Calculated properties

According to HSE06 on r2SCAN geometries, an In atom (bonded to 6 O; 3.89 Å from the defect) at an O vacancy holding one H (charge -1; as H on metal; the missing O was bonded to 3 In; nearest metals In at 1.7 Å, In at 1.9 Å, In at 2.3 Å, Zn at 3.0 Å and In at 3.8 Å) in amorphous In-Zn oxide (In:Zn = 5:1) (remark: such values missed their lab check, which had only other elements; a learned potential made the glass; it may ionize in a larger cell; metals trap two of the electrons, and in HSE06 such forms are almost never as stable as charge +1) has a ¹¹⁵In NMR quadrupolar coupling parameter C_Q of 335 MHz.
According to BEEF-vdW on rescaled rev-vdW-DF2 geometries, subsurface interstitial F under the ferromagnetic Co(0001) surface (the most weakly bound atom of an adsorbed layer of 10.5 F atoms/nm² (5 per cell), with the others left on the surface, most stable site 2.15 to 4.3 Å deep) (remark: the same calculation in rev-vdW-DF2 missed its lab check on pure metals; metastable, as a structure with a displaced host atom lies lower; reference state: metastable, as a structure with another adatom moved lies lower) has an energy relative to the adsorbed state F* of 3.98 eV.
At the r²SCAN level, polar orthorhombic (Pca21) Hf0.25Zr0.75O2 with Ca on 6.25% of the cation sites and compensating vacancies on 3.12% of the O sites (stress-free, one quasi-random Zr23Hf7Ca2O62 cell, lowest unconstrained path found for polarization reversal in 32 formula units) (remark: not checked against measurements) shows an energy barrier for polarization reversal of 31.6 meV per formula unit.
According to rev-vdW-DF2, gaseous Fe(C17H23)2 (C17H23 has SMILES CC(C)(C)c1c[c-](C(C)(C)C)c2ccccc12) (from the crystal with space group P21/c, 4 formula units per primitive cell) has a magnitude of the molecular dipole of 0.62 D and an average length of the Fe–C bonds of 2.090 angstrom.